Computed values

According to strained cells' stresses (r2SCAN+rVV10), Cd5Se4S (P3m1) has a P-wave modulus M as provided to AMSET of 74 GPa.
At the strained cells' stresses (r2SCAN) level, Mg2ZnSbAs (P3m1) (temperature: 300, bands: hse06, carriers: electrons, doping: 19) shows a P-wave modulus M as provided to AMSET of 94 GPa.
According to strained cells' stresses (r2SCAN), SrO2 (Cmce) (temperature: 600, bands: hse06, carriers: electrons, doping: 21) has a P-wave modulus M as provided to AMSET of 152 GPa.
According to strained cells' stresses (r2SCAN+rVV10), Zn2SbAs (Pca2_1) (temperature: 600, bands: hse06, carriers: holes, doping: 19) has a P-wave modulus M as provided to AMSET of 119 GPa.